formula, symmetry, theory, remark, highest zone-center phonon frequency [cm⁻¹]
CoRuCuAl, I4̄m2, SevenNet-l3i5 (machine-learned potential), doubtful: it relaxed to a cell whose proportions differ from the given one's by over 8%; without LO-TO splitting, 293
Na₅InGe₂, P2₁/m, MACE-MPA-0 (machine-learned potential), without LO-TO splitting, 217